Computed values

When the Al_Ga-V_Ga complex in Ga1 N1 (charge -2, C1 symmetry, local vibrational mode: the 2nd highest of 5 found about its light atoms, mostly of atoms other than the defect's Al) is calculated with r²SCAN (remark: may lie within the host's longitudinal optical band), the fraction of the mode's kinetic energy on one N atom 1.80 Å from the defect Al atom is 0.40, the fraction of the mode's kinetic energy on a nearby N atom (larger contribution of 2 such atoms) is 0.20 and the normalised kinetic energy distribution (KED) weight of the N atom contributing less to the mode out of 2 nearby is 0.15.